{"formula": "orthorhombic Cs2U2Te5", "sg": "Cmce, orthorhombic", "xc": "HSE06", "computed minimum direct band gap [eV]": 0.62}
{"formula": "tetragonal double perovskite strontium zinc tungstate", "xc": "HSE06", "computed minimum direct band gap [eV]": 4.73, "computed band gap in the presence of spin-orbit coupling [eV]": 4.51, "computed minimum vertical band gap in the presence of SOC [eV]": 4.68}
{"formula": "TiTe5", "sg": "Cm", "xc": "HSE06", "computed minimum direct band gap [eV]": 0.73, "computed band gap in the presence of spin-orbit coupling [eV]": 0.16, "computed minimum vertical band gap in the presence of SOC [eV]": 0.38}
{"formula": "monoclinic Ga(NH3)3F3", "sg": "P21/c, monoclinic", "xc": "HSE06", "computed minimum direct band gap [eV]": 7.06, "computed band gap in the presence of spin-orbit coupling [eV]": 7.02}